First-principles data

* Na2SbF5 (sodium pentafluoroantimonate) (P1): DFT (r2SCAN) EST (hole) 1.48 eV, ε_STH − ε_VBM 3.40 eV
* Ga-doped Si with a doping level of 10^19.55 cm⁻³ and a growth temperature of 400 °C: VASP (PBEsol with hybrid band edges) (remark: in holes, at the solubility limit) log10 of the doping limit in cm⁻³ 17.40